First-principles data

Crystal & Symmetry & System & Functional & Remark & Maximum zone-center phonon frequency (no LO-TO splitting) [1/cm] \\
\hline
monoclinic C$_{10}$H$_{6}$O$_{6}$ & C2/c, No. 15 & - & HSE06+D3(BJ) & without LO-TO splitting & 3311 \\
orthorhombic LiAg$_{4}$ & Immm, No. 71 & - & PBEsol & without LO-TO splitting & 329 \\
Co2IrAl4 & R-3m & - & MACE-MPA-0 (machine-learned potential) & without LO-TO splitting & 342 \\
hexagonal Li3Sb & P63/mmc & +3.6% biaxial strain in the (0001) plane & PBEsol & without LO-TO splitting & 425 \\
BaFePtO6 & P-31c & - & MACE-MPA-0 (machine-learned potential) & without LO-TO splitting & 574 \\
rhombohedral NbMoCo$_{10}$ & R$\bar{3}$, No. 148 & - & SevenNet-l3i5 (machine-learned potential) & without LO-TO splitting & 290 \\
Co2Pt5Ni5 & C2/m & - & EAM (force field) & without LO-TO splitting & 258 \\
PdAu2Fe4 & Cmmm & - & EAM (force field) & without LO-TO splitting & 265 \\